Simulation summary

Ca4CeN4 [C2/m]
functional: r2SCAN
mean on-site force constant Φii of Ca: 125 N/m
mean on-site force constant Φii of Ce: 215 N/m
mean on-site force constant Φii of N: 105 N/m

BiAsSe3 [R3m]
functional: r2SCAN+rVV10 and r2SCAN
average ion-clamped dielectric constant: 21.10

TmCuSi [P63/mmc]
functional: r2SCAN
percentage lattice strain Δa/a at 1% volume dilatation: 0.19
per cent change in c-axis length for a unit-cell volume change of 1 per cent: 0.62

Bi2Te3 [C2/m]
functional: r2SCAN+SOC
remark: The undoped crystal's own electrons and holes change the coefficient by 10 μV/K or more up to 10¹⁹ per cm³ at 300 K, up to 10²⁰ at 600 K and up to 10²⁰ at 900 K, and the second set's often at heavier doping and lower temperature too. Those values, of which some even have their sign reversed, hang on the gap, and on giving electrons and holes the same relaxation time. r2SCAN usually makes a gap too narrow. HSE06 gives these bands a gap of 0.13 eV
Seebeck coefficient S of the undoped material at room temperature along the principal axis of lowest conductivity: 72 μV/K
Seebeck coefficient S of the undoped material at 600 K along the principal axis of lowest conductivity: 44 μV/K
Seebeck coefficient S of the undoped material at 900 K along the principal axis of lowest conductivity: 18 μV/K

Ag2BeSnSe4 [I-4], negative charge carriers (e⁻)
functional: r2SCAN+SOC
remark: The undoped crystal's own electrons and holes change the coefficient by 10 μV/K or more up to 10¹⁸ per cm³ at 900 K, and the second set's often at heavier doping and lower temperature too. Those values hang on the gap, and on giving electrons and holes the same relaxation time. r2SCAN usually makes a gap too narrow. HSE06 gives these bands a gap of 1.39 eV
maximum PF/τ at room temperature: 3.4 ×10¹⁰ W/(m K² s)
maximum PF/τ at 600 K: 10 ×10¹⁰ W/(m K² s)
maximum PF/τ at 900 K: 18 ×10¹⁰ W/(m K² s)

Sr2Pd2Al [Fdd2]
functional: r2SCAN
square root of the a-axis mean-square displacement of Al at 298 K: 0.103 Å
rms displacement of Al along the b axis at 298 K: 0.098 Å
rms displacement of Al along c at 298 K: 0.114 Å

C2H6MnO6P2 [P-1], evaluated at temperature T = 300 K
functional: r2SCAN+rVV10
a-axis lattice thermal conductivity of a single 100 nm grain: 1.7 W/(m·K)
κL along b in a single 100 nm grain: 2.0 W/(m·K)
single-grain lattice thermal conductivity κl (c axis, 100 nm grain): 1.5 W/(m·K)

K2CaThSe4 [P2/m], evaluated at temperature T = 300 K
functional: r2SCAN+rVV10
phonon frequency below which 50% of the heat is carried: 52 1/cm
phonon frequency below which 90% of the heat is carried: 114 1/cm